Crystal, Space group, Case, Theory, Mean phonon thermal conductivity κph for 20 nm grains at 300 K from the Boltzmann transport equation with r2SCAN force constants and an altered mass for one atomic species [W/mK]
rhombohedral ordered Sr0.5Ca0.5O, "R-3m, #166", "temperature: 300, grain: 20, mass of: Sr, mass: 40.1", "Boltzmann equation in r2SCAN, with Sr's mass set to 40.1", 6.55
orthorhombic ZnSiN2, "Pna2_1, #33", "temperature: 300, grain: 20, mass of: Zn, mass: 28.0", "Boltzmann equation in r2SCAN, with Zn's mass set to 28", 8.75